First-principles data

With r2SCAN, for one domain at 0 K, we obtain for BiScO3 (R3m, rhombohedral) a size of the longitudinal piezoelectric coefficient d along c of 6.3 pC/N.
Calculations on VReCo2B2 (Pmn21, orthorhombic) with r2SCAN, from the optical spectrum yield a plasma energy of the free electrons of 1.82 eV.